First-principles data

reaction TaCp(CO)4(g) + 2 SiH4(g) → TaSi2(s) + 5/3 CH3CHCH2(g) + 4 CO(g) + 3/2 H2(g)
functional: rev-vdW-DF2
remark: this method missed its lab check, putting depositions too far uphill
electronic reaction energy ΔE_r: 0.96 eV
free energy of reaction, ΔG_r, at 200 °C and a partial pressure of 1 bar for each gas: -1.83 eV
free energy of reaction, ΔG_r, at 300 °C and a partial pressure of 1 bar for each gas: -2.43 eV
free energy of reaction, ΔG_r, at 400 °C and a partial pressure of 1 bar for each gas: -3.02 eV